TiPtTe4 (space group P2/m)
functional: DFT-r2SCAN
magnetic moment: 0.04 μB/atom

TiSiC2 (space group P3m1), biaxially strained by -1% in the (0001) plane
functional: DFT (LDA)
volume: 11.2 Å³/atom

NbKO3 (space group Amm2)
functional: SCAN
energy relative to the Pm-3m structure: -7.40 meV/atom

CrHfN2 (space group P3m1)
functional: DFT-PBEsol
density of states within about 0.2 eV of the Fermi level: 0.523 states/eV per atom
mean Fermi velocity: 3.777 10⁵ m/s
spin polarisation near the Fermi level: -11.53 %
largest spin moment on one atom: 1.749 μB

Mn2ZnTe3 (space group P-3m1)
functional: DFT-PBEsol
lattice constant a: 3.905 Å
lattice constant c: 9.945 Å
density: 7.055 g/cm³
mean distance to the nearest neighbour: 2.782 Å
shortest distance from Mn to its first shell of neighbours: 2.765 Å
longest distance from Mn to its first shell of neighbours: 2.773 Å

Ruddlesden–Popper Nb2SrLi2O7 (space group Cmcm)
functional: DFT-PBEsol
longest distance from Nb to its first shell of neighbours: 2.093 Å

Al7Cu4CoIr4 (space group Cmm2)
functional: DFT-PBEsol
density of states within about 0.4 eV of the Fermi level: 0.417 states/eV per atom
spin polarisation near the Fermi level: -39.71 %
largest spin moment on one atom: 1.685 μB

Fe4N (space group R-3m)
functional: DFT-PBEsol
density: 8.107 g/cm³
mean distance to the nearest neighbour: 2.127 Å
lattice constant a: 2.615 Å
lattice constant c: 24.63 Å
shortest distance from Fe to another atom: 1.900 Å
observed: Fe4N (roaldite, γ', Pm-3m): density = 7.21 g/cm³

HfSSe (space group P3m1), -3.6% (0001) biaxial strain, out-of-plane dimension fixed
functional: DFT-HSE06
remark: doubtful: the step to a band edge, which was taken from another method's bands, may not hold here
computed band gap: 0.57 eV

PbK2SiTe4 (space group C2/m), biaxially strained by -1.5% in the (001) plane
functional: DFT-PBE
volume: 33.6 Å³/atom

SrLi4N2 (space group I41/amd), biaxially strained by -1% in the (001) plane
functional: DFT-PBEsol
lattice constant a: 3.749 Å
lattice constant c: 26.82 Å
density: 2.527 g/cm³
mean distance to the nearest neighbour: 2.047 Å
shortest distance from Li to its first shell of neighbours: 1.878 Å
longest distance from Li to its first shell of neighbours: 2.205 Å
observed: unstrained SrLi4N2 (I41/amd): a = 3.822, c = 27.042 Å

Hg3Cd2ZnS3Te3 (space group Cm), biaxially strained by +1% in the (001) plane
functional: DFT-r2SCAN
volume: 29.7 Å³/atom